DFT results

With HSE06 (partly with r2SCAN force constants) + T-matrix, we obtain for a cobalt-for-silicon substitution (CoSi) in 4H-SiC (4H, hexagonal Si site, charge state +1) (remark: not checked against measurements; the defect's scattering is probably a little low; a charged defect's resonance can depend on the cell's size; from a small supercell, whose images affect the defect strongly) a lowest resonant phonon-scattering frequency, sharp or broad, from the scattering phase shifts of 7.0 THz.